Simulation summary

Q: What does r2SCAN-D4 give for Mg2(O₂C–C≡C–CO₂)₂(dabco)?
A: The Eb(CF4) is 21.3 kJ mol⁻¹, the Eb(NF3) is 20.1 kJ mol⁻¹, the diameter of the largest sphere that fits in the pores is 6.83 angstrom and the pore-limiting diameter (PLD) is 5.8 angstrom.

Q: What does PBE-D4 give for the Rh2(fum)2(tetrazine) MOF (H2fum = fumaric acid)?
A: The Eb(CF4) is 22.9 kJ mol⁻¹, the mass density (ρ) is 1.12 g/cm3, the diameter of the largest sphere that fits in the pores is 6.98 angstrom and the pore-limiting diameter (PLD) is 5.4 angstrom.

Q: What does PBE-D4 give for Rh2(difluoroterephthalate)(fumarate)(pyrazine)?
A: The Eb(CF4) is 22.4 kJ mol⁻¹, the Eb(NF3) is 19.6 kJ mol⁻¹, the mass density (ρ) is 1.04 g/cm3 and the pore-limiting diameter (PLD) is 5.3 angstrom.